Compound	System	Method	Remark	Δ_subH at 298 K [kJ mol⁻¹]
solid Pt(C10H5F7NO)2 (C10H5F7NO has SMILES [O-]C(=Cc1ccccn1)C(F)(F)C(F)(F)C(F)(F)F)	P21/c molecular solid, 2 f.u. in each primitive cell, hypothetical packing borrowed from the analogous palladium compound	r2SCAN-D4//rev-vdW-DF2	the same calculation in rev-vdW-DF2 missed its lab check on differences between like compounds	153.4
sublimation 1/2 Mg2(thd)2(dmamp)2(s) → MgC17H33NO3(g)	molecular crystal, SG P-1, 1 f.u./primitive cell	r2SCAN+rVV10//rev-vdW-DF2	the same calculation in rev-vdW-DF2 missed its lab check on differences between like compounds	214.1
solid C9H27Ge3P (SMILES [CH3][Ge]([CH3])([CH3])[P]([Ge]([CH3])([CH3])[CH3])[Ge]([CH3])([CH3])[CH3])	P21/c molecular solid, 4 f.u. in each primitive cell, hypothetical packing borrowed from the analogous silicon compound	r2SCAN+rVV10//rev-vdW-DF2	the same calculation in rev-vdW-DF2 missed its lab check on differences between like compounds	86.9
solid Zr(C6H10NO)2(NEt2)2 (C6H10NO has SMILES CN=C(C)C=C(C)[O-])	molecular solid crystallizing in C2/c, primitive cell containing 2 formula units	r2SCAN+rVV10//rev-vdW-DF2	the same calculation in rev-vdW-DF2 missed its lab check on differences between like compounds	136.6